- BaZnGa (Pnma), neutral Zn interstitial, 24-atom cell, from the pure elements: r²SCAN+SOC E$_{form}$ 0.84 eV
- cubic Sn$_{4}$Cu$_{3}$CaO$_{12}$ (Im$\bar{3}$), neutral tin vacancy, 40-atom cell, from the pure elements: r2SCAN (remark: doubtful) E$_{form}$ 8.06 eV
- orthorhombic SnPd$_{2}$Sr$_{5}$ (Fmmm), neutral tin antisite on the palladium site, 32-atom cell, from the pure elements: PET-MAD-S 1.6 (machine-learned potential) E$_{form}$ -0.28 eV
- rhombohedral RhCsSe$_{2}$ (R3m), neutral cesium vacancy, 28-atom cell, from the pure elements: PBEsol E$_{form}$ 1.45 eV
- triclinic molybdic oxide (P1), neutral oxygen vacancy (site 9 of 12), 32-atom cell, Mo-rich: LDA (remark: doubtful: it includes the strain energy of another functional's geometry) E$_{form}$ 1.02 eV
- tetragonal AlAu$_{5}$Mn (P4/mmm), neutral gold antisite on the manganese site, 28-atom cell, from the pure elements: PBEsol E$_{form}$ 0.04 eV
- trigonal GaCo$_{2}$Ge$_{2}$ (P$\bar{3}$m1), neutral cobalt vacancy, 30-atom cell, from the pure elements: HSE06 (remark: doubtful: it includes the strain energy of another functional's geometry) E$_{form}$ 0.15 eV
- MgZn3SeTe3 (Cm), neutral Te vacancy (next to 4 Zn), 32-atom cell, from the pure elements: PBEsol E$_{form}$ 3.32 eV
- Co3Se4O10Cl2 (C2/m), neutral Se vacancy, 38-atom cell, from the pure elements: BEEF-vdW (remark: doubtful: it includes the strain energy of another functional's geometry) E$_{form}$ 2.51 eV
- tetragonal Ag$_{4}$Y$_{3}$Ca (P4/mmm), neutral interstitial carbon atom, 32-atom cell, from the pure elements: PBEsol E$_{form}$ 0.81 eV
- rhombohedral TaCa$_{3}$O$_{6}$ (R$\bar{3}$), neutral tantalum vacancy (site 2 of 2), 40-atom cell, from the pure elements: r2SCAN E$_{form}$ 12.09 eV
- Ca2RhGeSn (#12), Va_Rh[0] center, 30-atom supercell, elemental reference states: HSE06 (remark: doubtful: it includes the strain energy of another functional's geometry) E$_{form}$ 2.57 eV
- tetragonal Y$_{8}$Ge$_{5}$S (I$\bar{4}$), neutral germanium vacancy (site 1 of 2), 28-atom cell, from the pure elements: HSE06 (remark: doubtful: it includes the strain energy of another functional's geometry) E$_{form}$ 3.08 eV
- tetragonal TaNiSr$_{2}$O$_{6}$ (I4/m), neutral nickel vacancy, 40-atom cell, from the pure elements: HSE06 (remark: doubtful: it includes the strain energy of another functional's geometry) E$_{form}$ 8.32 eV
- monoclinic Cd$_{4}$MgSe$_{2}$Te$_{3}$ (Cm), neutral tellurium antisite on the cadmium site (site 4 of 4), 30-atom cell, from the pure elements: PET-OMat-S (machine-learned potential) E$_{form}$ 2.24 eV
- tetragonal Sn$_{3}$Au$_{6}$Pd$_{7}$ (P4/mmm), neutral tin antisite on the gold site (site 3 of 3), 32-atom cell, from the pure elements: r²SCAN+SOC (remark: doubtful: it includes the strain energy of another functional's geometry) E$_{form}$ 0.18 eV
- MgLaCu2Ga2 (C2/m), neutral La-on-Cu antisite, 24-atom cell, from the pure elements: r2SCAN E$_{form}$ 1.55 eV
- cubic Zn$_{2}$AgSc (F$\bar{4}$3m), neutral scandium vacancy, 32-atom cell, from the pure elements: PBEsol E$_{form}$ 0.97 eV
- hexagonal Rh$_{6}$HfSi$_{4}$ (P$\bar{6}$m2), neutral rhodium antisite on the silicon site (9-fold site), 33-atom cell, from the pure elements: PBEsol E$_{form}$ 5.85 eV
- GaAl5P6 (P31m), neutral Al vacancy (site 1 of 2), 36-atom cell, from the pure elements: r2SCAN (remark: doubtful) E$_{form}$ 5.42 eV
- tetragonal Rh$_{3}$Sc$_{2}$Y (P4/mmm), neutral scandium antisite on the yttrium site, 24-atom cell, from the pure elements: r2SCAN E$_{form}$ -0.37 eV
- tetragonal CuAgSrGe$_{2}$ (I$\bar{4}$m2), neutral silver interstitial, 25-atom cell, from the pure elements: optB88-vdW (remark: doubtful: it includes the strain energy of another functional's geometry) E$_{form}$ 2.27 eV
- orthorhombic Zn$_{3}$Pt$_{5}$ (Cmmm), neutral zinc antisite on the platinum site (site 1 of 3), 32-atom cell, Pt-rich: r2SCAN E$_{form}$ 0.38 eV
- V15Al (Pm-3m), neutral V vacancy (site 2 of 4), 32-atom cell, V-rich: PET-OMat-S (machine-learned potential) E$_{form}$ 2.08 eV
- triclinic Pt$_{2}$Ta$_{2}$HfS$_{10}$ (P$\bar{1}$), neutral platinum interstitial, 30-atom cell, from the pure elements: rVV10 E$_{form}$ 1.03 eV
- monoclinic In$_{8}$P$_{5}$Sb$_{3}$ (Cm), neutral interstitial lithium atom, 32-atom cell, from the pure elements: PET-MAD-S 1.6+D3(BJ) (machine-learned potential) E$_{form}$ -0.63 eV
- hexagonal GaInSTe (P$\bar{6}$m2), neutral tellurium antisite on the sulfur site, 32-atom cell, from the pure elements: MS0 (remark: doubtful: it includes the strain energy of another functional's geometry) E$_{form}$ 0.30 eV
- orthorhombic Ni$_{12}$FeMn$_{3}$ (Cmmm), neutral interstitial hydrogen atom, 32-atom cell, from the pure elements: HSE06 (remark: doubtful: it includes the strain energy of another functional's geometry) E$_{form}$ 0.01 eV
- monoclinic Al$_{2}$GeSiO$_{7}$ (Cc), neutral oxygen vacancy (site 3 of 7), 44-atom cell, from the pure elements: r²SCAN+rVV10 E$_{form}$ 6.83 eV
- orthorhombic W$_{3}$Nb$_{13}$ (Amm2), neutral niobium vacancy (site 2 of 7), 32-atom cell, Nb-rich: optPBE-vdW (remark: doubtful: it includes the strain energy of another functional's geometry) E$_{form}$ 2.78 eV
- trigonal Fe$_{2}$TiSr$_{3}$O$_{9}$ (P$\bar{3}$m1), neutral oxygen vacancy (next to 1 Fe and 1 Ti), 45-atom cell, from the pure elements: PBEsol E$_{form}$ 2.07 eV
- cubic InSc$_{7}$ (Fm$\bar{3}$m), neutral indium antisite on the scandium site (next to 2 In and 10 Sc), 32-atom cell, Sc-rich: optB88-vdW (remark: doubtful: it includes the strain energy of another functional's geometry) E$_{form}$ 0.22 eV